Calculated properties

Q: What does DFT-HSE06 give for an As atom occupying a Si lattice site next to a Mg atom occupying a Si lattice site in alpha-quartz silicon dioxide (charge 0, spin 1/2, about C1 symmetry, nucleus: O with 1 Si at 1.61 Å and 1 Mg at 1.87 Å, 2.57 Å from the atom with the most spin) (remark: HSE06, which gave the structure, may spread the hole too far)?
A: The spin-up minus spin-down p occupation in the atom's PAW sphere is 0.320 electrons.

Task: estimate the DFT-HSE06 result for O on N's site in h-BN (space group P63/mmc) (at the measured lattice, charge 0, spin 1/2, about Cs symmetry, nucleus: N with 3 B at 1.42 to 1.47 Å, 1.47 Å from the atom with the most spin, mean of 2 alike).
Answer: spin-up minus spin-down p occupation in the atom's PAW sphere 0.001 electrons